Computed values

compound  case  theory  remark  result
slab model of the tetragonal HfO2 (112) surface (P42/nmc, free-standing, 8 cation layers)  indexed with a = 3.6 Å, b = 3.6 Å, c = 5.2 Å, 1 × (3 O → 2 N) per face per 36 Å² cell  r2SCAN+rVV10  not checked against measurements; it may have no barrier to the lower form; only metastable  average metal–nitrogen bond distance for surface N bonded to 3 cations 2.12 Å; average Bader charge of surface N_3c -1.75 e; average metal–oxygen bond distance for surface O bonded to 3 cations 2.10 Å; average Bader charge of surface O_3c -1.31 e; average metal–oxygen bond distance for surface O bonded to 4 cations 2.24 Å; average Bader charge of surface O_4c -1.35 e
a free-standing (101) film of 6 cation layers cut from rutile (P42/mnm) GeO2  2×1 cell, with 1 × (3 O replaced by 2 N) on each face per 46 Å² cell  r2SCAN+rVV10  not checked against measurements  average metal–nitrogen bond distance for surface N bonded to 3 cations 1.84 Å; average Bader charge of surface N_3c -1.53 e; average metal–oxygen bond distance for surface O bonded to 2 cations 1.79 Å; average Bader charge of surface O_2c -1.22 e; average metal–oxygen bond distance for surface O bonded to 3 cations 1.88 Å; average Bader charge of surface O_3c -1.31 e